First-principles data

Si-III | SCC-DFTB (tight binding) | bulk modulus: 101 GPa; vs experiment: bulk modulus 117 GPa (Si-III (bc8), pressure derivative fixed at 5, compression)